Calculated properties

## Y2Ni2Ga (Immm), +1.5% biaxial strain in the (001) plane
r2SCAN results
lowest optical phonon at the zone centre (negative if imaginary): 125.4 cm⁻¹

## FrLiCuPo2 (I-4m2, No. 119)
PET-MAD-S 1.6 (machine-learned potential) results
remark: doubtful: it relaxed to a cell whose proportions differ from the given one's by over 8%
volume: 32.8 Å³/atom